With a tunnelling model on HSE06 with spin–orbit coupling, we obtain for As for Ge in the film (site 24, with 7 Ti as neighbours) at a contact of amorphous Ti0.50(Si,Ge)0.50 on Si0.5Ge0.5, wide sample 6 a log₁₀ of contact resistivity ρ_c in Ω-cm² of -8.58.
With a tunnelling model on r2SCAN (VASP, relaxed), we obtain for Sb for Si in plane 4 (site 6, with 4 Si as neighbours) at a contact of amorphous Ti0.50Si0.50 on Si, wide sample 6 a log₁₀ of contact resistivity ρ_c in Ω-cm² of -9.40.
Calculations on substitutional Ga on Si site 1 (1 Ge and 3 Si neighbors) in layer 2 of the a-Ti0.62(Si,Ge)0.38/Si0.5Ge0.5 interface (sample 3) with a tunnelling model on HSE06 with spin–orbit coupling yield a log₁₀ of contact resistivity ρ_c in Ω-cm² of -9.02.
Calculations on Ga for Si in plane 3 (site 1, with 4 Si as neighbours) at a contact of amorphous Ti0.50Si0.50 on Si, sample 17 with a tunnelling model on HSE06 with spin–orbit coupling yield a log₁₀ of contact resistivity ρ_c in Ω-cm² of -9.17.